Calculated properties

PBE gives Sn2GeSi (R3m) an E_f of 0.12 eV per atom.
r2SCAN gives GaRu2Al intermetallic (Fm-3m) a lowest Γ-point phonon frequency excluding acoustic modes (imaginary reported as negative) of 177.9 cm-1.
PBE gives zinc-blende ScN (F-43m) an a of 4.886 Å, a ρ of 3.357 g/cm³ and a nearest-neighbor distance averaged over all atoms of 2.116 Å. Experimentally, ScN (cubic, Fm-3m) has a density of 4.21 g/cm³ (theoretical density).
PW91 predicts that Sn2SeTe3 (Pm) has an E_f of -0.18 eV per atom.